Q: What does GGA-PBEsol give for Fe5Co2 in Fmmm (+2.4% (001) biaxial strain, out-of-plane dimension fixed)?
A: The mean nearest-neighbor separation is 2.433 Å, the min. Fe–1NN distance is 2.428 Å and the distance from Fe to its farthest first-shell neighbor is 2.480 Å.